Simulation summary

crystal & system & theory & remark & result \\
\hline
surface reaction CF3C(O)CC(CF3)O_ads → CF2C(O)CC(CF3)O_ads + F_ads on single-crystal Rh(100) & - & rev-vdW-DF2 & this method missed its lab check & ETS − EIS, with the adsorbed reactant as initial state 0.98 eV \\
the reaction Ni(tmeda)Cl2* → Ni(CH3N(CH3)CH2CHN(CH3)CH3)Cl2* + H* on Al/Ni-terminated NiAl(110) precovered with 11.0 H per nm² & 1.64 nm² cell, tmeda: tetramethylethylenediamine & r²SCAN+rVV10//rev-vdW-DF2 & the same calculation in rev-vdW-DF2 missed its lab check on clean surfaces' barriers; the surface itself rearranges; may be bound too weakly, as this method favours another spin & ETS − EIS, with the adsorbed reactant as initial state 3.04 eV; TS energy vs. gas-phase reactant 1.44 eV; change in transition-state energy from the clean surface, with both energies relative to the gas 0.62 eV \\
CH3CH2I* → C2H5* + I* on Ru(0001) precovered with 4.9 × 10¹⁴ C2H5 cm⁻² & in-plane cell area 1.02 nm² & rev-vdW-DF2 & this method missed its lab check on clean surfaces' barriers; the layer has a lower arrangement that the search missed; the program warned about an electronic state; the search may have missed a lower arrangement of the layer & ETS − EIS, with the adsorbed reactant as initial state 0.42 eV; reverse reaction barrier with respect to separately adsorbed products 1.96 eV; change in transition-state energy from the clean surface, with both energies relative to the gas 0.90 eV \\
decomposition of surface-bound Ir(CH2CHCH2)3 to surface-bound Ir(CH2CHCH2)2(CH2CCH2) and H on Ir(211) already carrying 5.5 H adatoms per nm² & in-plane cell area 1.82 nm² & RPBE//rev-vdW-DF2 & - & ETS − EIS, with the adsorbed reactant as initial state 0.84 eV; change in transition-state energy from the clean surface, with both energies relative to the gas 1.57 eV \\
the reaction CH3CH(CH3)OH* → CH3CH(CH2)OH* + H* on Mo(110) precovered with 5.3 Br per nm² & 1.12 nm² cell & optB88-vdW//rev-vdW-DF2 & the same calculation in rev-vdW-DF2 missed its lab check on clean surfaces' barriers; the layer rearranges into a higher form than its reference, and a lower one may exist & ETS − EIS, with the adsorbed reactant as initial state 1.01 eV \\
surface reaction SiHCl3* → SiHCl2* + Cl* over NiSi(111) (Ni/Si termination) at an acac coverage of 1.9 per nm² & 1.54 nm² cell, acac: acetylacetonate & rev-vdW-DF2 & this method missed its lab check on clean surfaces' barriers; the path may rise further; only an estimate, as no saddle converged & ETS − EIS, with the adsorbed reactant as initial state 0.40 eV; reverse reaction barrier with respect to separately adsorbed products 1.58 eV; TS energy vs. gas-phase reactant -0.08 eV \\